## β-Si3N4, interstitial As atom, defect charge +2, spin moment 1 μ_B, n_def = 1×10²⁰ cm⁻³, scattering by free carriers excluded, direction-averaged
HSE06 (partly with r²SCAN force constants) + T-matrix and Boltzmann transport results
remark: the same calculation in r2SCAN missed its lab check on dopants that give free carriers; the defect's scattering is probably a little low; leaves out scattering by the defect's spin or reorientation; this method makes the pure crystal's conductivity far too high; rough, as an atom is too loosely held to be harmonic
added thermal resistivity at 300 K: 3.4 m K/kW